Calculated properties

crystal  symmetry  case  functional  result  experiment
B2 ScRu  No. 221  -  PBE  theoretical density 7.309 g/cm^3; mean NN distance 2.783 angstrom; lattice parameter a 3.213 angstrom; average of the 8 shortest interatomic distances from the Ru site 2.783 angstrom  density = 7.4 g/cm³ (B2), a = 3.203 Å (CsCl type)
Rb3CsCl3I  Pm-3m  -2% uniaxial strain along [110]  PBE  theoretical density 2.985 g/cm^3; mean NN distance 3.506 angstrom; distance from chlorine to the closest atom in its first coordination shell 3.506 angstrom; distance from Cl to its farthest first-shell neighbor 3.524 angstrom; avg. transverse strain εT 0.637 %  -